Simulation summary

Within r2SCAN with half a core hole, an O atom (neighbours Ga at 1.87 Å (which has 4 O), Ga at 1.89 Å (4 O), Zn at 1.96 Å (4 O)) in amorphous InGaZnO4 of low density (5.24 g/cm³) (defect-free, quenched sample 2, 1 eV broadening, energy scale calibrated to ZnO's measured peak) (remark: not checked against measurements; a learned potential made the glass) is found to have an oxygen K-edge photoabsorption cross section at peak 1 of 3 of 1.16 Mb, a X-ray absorption cross-section σ at the 2nd of 3 O K-edge peaks of 0.85 Mb and an oxygen K-edge X-ray absorption cross section at peak 3 of 3 of 0.87 Mb.